Computed values

Within N12, AgCuIn2S4 in I-42m is found to have a lowest optical phonon at the zone centre (negative if imaginary) of 53.16 cm⁻¹, an onset of strong absorption (10 per μm) of 1.929 eV, a reflectance at 589 nm of 24.73 %, a refractive index at 589 nm of 2.822, an extinction coefficient at 589 nm of 0.625 and a refractive index at 193 nm of 2.108.

Within HSE06+D3(BJ), C₂H₄O₂SSe in Pc (at 3 GPa) is found to have a lowest optical phonon at the zone centre (negative if imaginary) of 41.29 cm⁻¹.

CsCl-type CdAg (+2.25% biaxial strain in the (001) plane) was studied in PET-OMat-S (machine-learned potential), where its lowest optical phonon at the zone centre (negative if imaginary) equals 113.5 cm⁻¹.

Cd6STe5 in P3m1 was studied in PBEsol, where its lowest optical phonon at the zone centre (negative if imaginary) equals 20.70 cm⁻¹, its onset of strong absorption (10 per μm) equals 2.261 eV, its reflectance at 589 nm equals 28.53 %, its refractive index at 589 nm equals 3.246, its extinction coefficient at 589 nm equals 0.372 and its refractive index at 193 nm equals 1.417.

C₄₈H₂₀Cl₄ in P1̄ was studied in PET-MAD-S 1.6+D3(BJ) (machine-learned potential), where its lowest optical phonon at the zone centre (negative if imaginary) equals 37.79 cm⁻¹.

Cu₃Ir₂Ni in Pmmm was studied in HSE06, where its lowest optical phonon at the zone centre (negative if imaginary) equals 73.84 cm⁻¹.

Within N12, PdNiCuSb in Pmmm is found to have a lowest optical phonon at the zone centre (negative if imaginary) of 55.61 cm⁻¹.

Within r2SCAN, HfAg₃NaS₄ in P4̄3m is found to have a lowest optical phonon at the zone centre (negative if imaginary) of 28.95 cm⁻¹.

TlSiP in R3m was studied in optB88-vdW, where its lowest optical phonon at the zone centre (negative if imaginary) equals 28.14 cm⁻¹.

Gd6TaO12 in R-3 was studied in MACE-MPA-0 (machine-learned potential), where its lowest optical phonon at the zone centre (negative if imaginary) equals 83.12 cm⁻¹.

Within PET-OMat-S (machine-learned potential), Co₅Pt₂Fe₂Mn in P4mm is found to have a lowest optical phonon at the zone centre (negative if imaginary) of 60.17 cm⁻¹.

Within WC, Na3LuCl6 in R-3 is found to have a lowest optical phonon at the zone centre (negative if imaginary) of 70.70 cm⁻¹.

Within MACE-MPA-0 (machine-learned potential), BePb₃SSe₃ in Cm is found to have a lowest optical phonon at the zone centre (negative if imaginary) of 35.07 cm⁻¹.

Within rVV10, VZrS₂Se₂ in P6̄m2 is found to have a lowest optical phonon at the zone centre (negative if imaginary) of 18.95 cm⁻¹.

Within PBEsol, LiLuNiGe in F-43m is found to have a lowest optical phonon at the zone centre (negative if imaginary) of 162.9 cm⁻¹ and a birefringence (extraordinary less ordinary index) of 0.000.

Within MACE-MPA-0 (machine-learned potential), MnFeNi4 in Pmmm is found to have a lowest optical phonon at the zone centre (negative if imaginary) of 92.36 cm⁻¹.

Ni₃PdGeSi₃ in R3 was studied in SevenNet-0 (machine-learned potential), where its lowest optical phonon at the zone centre (negative if imaginary) equals 80.52 cm⁻¹.

Within PBEsol, YSb₂O₄Cl in P4/mmm is found to have a lowest optical phonon at the zone centre (negative if imaginary) of 72.96 cm⁻¹, a mean electronic relative permittivity of 6.322 and a long-wavelength refractive index (mean over directions) of 2.514.

BaSr4La in Amm2 was studied in PET-OMat-S (machine-learned potential), where its lowest optical phonon at the zone centre (negative if imaginary) equals 36.48 cm⁻¹.

CoVTa₅Sb in Pmm2 was studied in SevenNet-l3i5 (machine-learned potential), where its lowest optical phonon at the zone centre (negative if imaginary) equals 71.04 cm⁻¹.

MnCo₃ in P6̄m2 was studied in SevenNet-0 (machine-learned potential), where its lowest optical phonon at the zone centre (negative if imaginary) equals 112.8 cm⁻¹.

Within HSE06, RuY in P6₃/mmc is found to have a lowest optical phonon at the zone centre (negative if imaginary) of 81.19 cm⁻¹.

HgSnS₂ in P3̄m1 was studied in PET-OMat-S (machine-learned potential) (remark: doubtful: it relaxed to a cell whose proportions differ from the given one's by over 8%), where its lowest optical phonon at the zone centre (negative if imaginary) equals 10.39 cm⁻¹.

Within PET-OMAD-S (machine-learned potential), Pb₅In₂ in R3̄m is found to have a lowest optical phonon at the zone centre (negative if imaginary) of 18.21 cm⁻¹.

Lu₂Sr₂BaO₆ in I4/mmm was studied in PBEsol, where its lowest optical phonon at the zone centre (negative if imaginary) equals -70.38 cm⁻¹, its mean electronic relative permittivity equals 4.109, its long-wavelength refractive index (mean over directions) equals 2.027 and its birefringence (extraordinary less ordinary index) equals 0.060.

Within PBEsol, HfSrSb₂O₈ in P3̄m1 is found to have a lowest optical phonon at the zone centre (negative if imaginary) of -103.5 cm⁻¹, an onset of strong absorption (10 per μm) of 3.377 eV, a reflectance at 589 nm of 12.63 %, a refractive index at 589 nm of 2.103, an extinction coefficient at 589 nm of 0.000 and a refractive index at 193 nm of 2.120.

Within HSE06+D3(BJ), C2H6N10S2 in P-1 (at 3 GPa) is found to have a lowest optical phonon at the zone centre (negative if imaginary) of 107.2 cm⁻¹.

Ir₂Ru₄Nb₃Hf₃ in P4/mmm was studied in SevenNet-l3i5 (machine-learned potential), where its lowest optical phonon at the zone centre (negative if imaginary) equals -66.84 cm⁻¹.

Within PET-OMat-S (machine-learned potential), Mn3Fe2Ni in P3m1 is found to have a lowest optical phonon at the zone centre (negative if imaginary) of 72.97 cm⁻¹.

Within PBEsol, Sc₃As₂Te in P3̄m1 is found to have a lowest optical phonon at the zone centre (negative if imaginary) of 104.7 cm⁻¹.

Zn₆CuRuSr₂ in C2/m was studied in PBEsol, where its lowest optical phonon at the zone centre (negative if imaginary) equals 49.75 cm⁻¹.

Cu₄Ni₃Ru in P4̄m2 was studied in LDA (remark: doubtful), where its lowest optical phonon at the zone centre (negative if imaginary) equals 135.6 cm⁻¹.